{"compound": "Sc3Cu2Ga", "space_group": "No. 227", "system": "nitrogen interstitial", "method": "r²SCAN", "remark": "in a cell of 24 atoms", "binding energy of one added N atom [eV]": 4.58, "volume that one added N atom takes up [Å³]": -0.3}